ordered Sn0.5Ge0.25Si0.25 in P-4m2, uniaxial [110] strain of -1% by DFT-PBEsol -> strain energy per atom 0.483 meV atom⁻¹, uniaxial normal stress (compression negative) -0.536 GPa
tetragonal N3Nb4, (001) in-plane biaxial strain of +1% by MACE-MPA-0 (machine-learned potential) -> strain energy per atom 4.565 meV atom⁻¹, avg. in-plane stress (+ = tension) 5.904 GPa
Mg3SeTe2 in P3m1, -0.5% biaxial strain in the (0001) plane by r²SCAN+D4 -> strain energy per atom 0.398 meV atom⁻¹, avg. in-plane stress (+ = tension) -0.384 GPa
C3Ge2Si3Sn2 in R3m, (0001) in-plane biaxial strain of -1% by PET-OMat-S (machine-learned potential) -> strain energy per atom 2.237 meV atom⁻¹, avg. in-plane stress (+ = tension) -2.130 GPa
C5GeSi6 in P31m, uniaxial [11-20] strain of -3% by PET-MAD-S 1.6+D3(BJ) (machine-learned potential) -> strain energy per atom 12.47 meV atom⁻¹, uniaxial normal stress (compression negative) -11.56 GPa
O2Si in Pna21, uniaxial [001] strain of +2.4% by DFT-PBEsol -> strain energy per atom 1.328 meV atom⁻¹, uniaxial normal stress (compression negative) 1.410 GPa
4H-Ge in P63/mmc, +4.5% biaxial strain parallel to (0001), zero out-of-plane strain by DFT-PBE -> strain energy per atom 40.53 meV atom⁻¹, avg. in-plane stress (+ = tension) 5.494 GPa
Mg2GeSiO6 in Cc, +1.2% uniaxial strain along [010] by SevenNet-l3i5 (machine-learned potential) -> strain energy per atom 0.511 meV atom⁻¹, uniaxial normal stress (compression negative) 1.156 GPa